- hexagonal MgYPd(10-10) (P-62m), 6.4 Å thick film: DFT (PBEsol) surface energy 1.27 J/m²
- CeRuAsO (P4/nmm), (100) surface, 12.2 Å film: MACE-MPA-0 (machine-learned potential) surface energy 1.33 J/m²
- cubic MgPtNiAl(110) (F-43m), 12.8 Å thick film: DFT (r2SCAN) surface energy 1.36 J/m²
- Hf6VAs2 (P-62m), (10-10) surface, 12.7 Å film: hybrid DFT (HSE06) (remark: doubtful: it includes the strain energy of another functional's geometry) surface energy 1.44 J/m²
- AgZnVO4 (I-4), (100) surface, 7.6 Å film: DFT (PBEsol) surface energy 0.47 J/m²
- rhombohedral Nb<sub>7</sub>Ir<sub>6</sub>(10-11) (R-3m), 8.9 Å thick film: DFT (r2SCAN) surface energy 2.79 J/m²
- tetragonal Nb<sub>5</sub>Ru<sub>3</sub>(110) (P4/mmm), 11.2 Å thick film: MS-B86bl (remark: doubtful: it includes the strain energy of another functional's geometry) surface energy 2.26 J/m²
- Ga2Al3As4Sb (Imm2), (010) surface, 8.2 Å film: DFT (r2SCAN) surface energy 0.74 J/m²
- cubic MgRuRhSi(110) (F-43m), 12.6 Å thick film: DFT (LDA) (remark: doubtful: it includes the strain energy of another functional's geometry) surface energy 2.14 J/m²
- orthorhombic CrIr(100) (Pmma), 12.5 Å thick film: DFT (r2SCAN) surface energy 2.62 J/m²
- CoTi2S4 (C2/m), (001) surface, 15.3 Å film: HISS (remark: doubtful: it includes the strain energy of another functional's geometry) surface energy 1.65 J/m²
- triclinic CaSn<sub>2</sub>S<sub>5</sub>(110) (P-1), 7.7 Å thick film: DFT (r2SCAN) surface energy 0.25 J/m²
- WPt2Ni2 (C2/m), (110) surface, 9.5 Å film: SevenNet-0 (machine-learned potential) surface energy 2.07 J/m²
- Pd2Ge3 (Pnma), (001) surface, 9.5 Å film: optB88-vdW (remark: doubtful: it includes the strain energy of another functional's geometry) surface energy 1.22 J/m²
- orthorhombic BaPtAl<sub>2</sub>(001) (Cmcm), 14.6 Å thick film: rMS-RPBEl (remark: doubtful: it includes the strain energy of another functional's geometry) surface energy 0.92 J/m²
- Co2Pt (I41/amd), (001) surface, 11.0 Å film: DFT (PBEsol) surface energy 2.37 J/m²
- ilmenite-type magnesium metagermanate(10-11) (R-3), 4.1 Å thick film: DFT (r2SCAN) surface energy 1.33 J/m²
- Ca2CuFeO3S (P4/nmm), (100) surface, 9.4 Å film: DFT (r2SCAN) surface energy 0.94 J/m²
- In3B2PAs4 (Imm2), (010) surface, 7.6 Å film: DFT (PBEsol) surface energy 0.52 J/m²
- IrCo5 (Cm), (010) surface, 5.1 Å film: SevenNet-0 (machine-learned potential) surface energy 2.63 J/m²
- trigonal Ba<sub>2</sub>SeH<sub>2</sub>(10-11) (P-3m1), 6.9 Å thick film: DFT (LDA) (remark: doubtful: it includes the strain energy of another functional's geometry) surface energy 0.69 J/m²
- triclinic CsSnSe<sub>3</sub>(100) (P-1), 17.7 Å thick film: PET-OMAD-S (machine-learned potential) surface energy 0.16 J/m²
- rhombohedral Pt<sub>4</sub>Ag(10-11) (R-3m), 4.8 Å thick film: PET-MAD-S 1.6 (machine-learned potential) surface energy 1.75 J/m²
- ScIn2N3 (P-3m1), (10-10) surface, 11.3 Å film: r2SCAN+D3(BJ)-ATM surface energy 2.98 J/m²